First-principles data

Compound & Space group & Method & Result \\
\hline
trigonal HfSSe(01-13) surface & P-3m1, #164 & r2SCAN & surface energy σ 0.48 J m-2 \\
triclinic BeBr$_{12}$Ta$_{2}$Zr$_{4}$(101) surface & P-1, #2 & r2SCAN+rVV10 & surface energy σ 0.24 J m-2 \\
monoclinic CaMg$_{7}$Ni$_{2}$O$_{10}$ & C2/m, #12 & r2SCAN & largest principal effective mass of holes 39.45 m_e; separation ΔE between the top valence band and the next lower band at the hole band edge 0.04 eV; minimum VB1–VB2 splitting over states near the VBM 0.00 eV; splitting between the spin-up and spin-down valence band maxima 0.00 eV \\
tetragonal Ga$_{2}$Li$_{4}$O$_{8}$SnZn(100) surface & P4$_{3}$2$_{1}$2, #96 & r2SCAN+rVV10 & surface energy σ 1.05 J m-2 \\
yttrium orthoaluminate perovskite(112) surface & - & r2SCAN & VBM depth below vacuum 6.65 eV \\
rhombohedral AsCs$_{4}$O$_{3}$(01-15) surface & R-3m, #166 & r2SCAN+rVV10 & work function Φ 1.70 eV \\
hexagonal HfOsRe$_{3}$Y(10-10) surface & P6$_{3}$mc, #186 & r2SCAN & surface energy σ 2.54 J m-2 \\
orthorhombic GdO$_{3}$Ti & Pnma, #62 & r2SCAN & shear modulus G 81 GPa; E 213 GPa \\